DFT (PBE) run on CoNiAl2 (P4/mmm, #123), neutral H_i center, 32-atom supercell, elemental reference states finished: E_f = 0.74 eV
DFT (PBEsol) run on Mg3Sc (111) surface (Pm-3m, #221), 5.2 Å thick finished: calculated band gap = 0.00 eV
PBE+D3(BJ) run on VAsBr (P3m1, #156) finished: mean density of states in a window of roughly ±0.2 eV centred on E_F = 0.714 states/eV per atom, Fermi-surface average of v_F = 2.255 10⁵ m/s, spin polarization P close to the Fermi level = 20.61 %, largest local magnetic moment (spin contribution) = 0.671 μB
PET-MAD-S 1.6 (machine-learned potential) run on NaAg2 (Fd-3m, #227), neutral N_i center, in the sodium-rich limit, using a cell of 24 atoms finished: E_f = 2.46 eV
HSEsol run on ordered ZnS0.5Se0.5 (11-20) surface (R3m, #160), 3.9 Å thick finished: calculated minimum direct band gap = 3.695 eV
DFT (PBE) run on Al2Ga4Se3S3, two-dimensional (2D) nanosheet finished: mean NN distance = 2.386 Å, thickness d from the bottommost to the topmost atom = 5.005 Å, a-axis lattice constant = 3.721 Å, lattice parameter b = 19.29 Å, average bond length from Ga to its 4 closest atoms = 2.450 Å, average bond length from Al to its 4 closest atoms = 2.446 Å
DFT (PBE) run on PtPdSi2 (Pmc2_1, #26) finished: lowest zone-center optical phonon frequency (negative if imaginary) = 46.16 cm-1
DFT (PBEsol) run on BeGeAs2 (11-20) surface (R3m, #160), 5.8 Å thick (remark: doubtful) finished: mean density of states in a window of roughly ±0.2 eV centred on E_F = 0.259 states/eV per atom